DFT results

Calculations on CsKSeF6 (space group P312) with DFT-HSE06 yield a lattice parameter along the a axis of 6.355 Å, a ρ of 2.941 g cm⁻³ and a nearest-neighbor distance averaged over all atoms of 2.142 Å.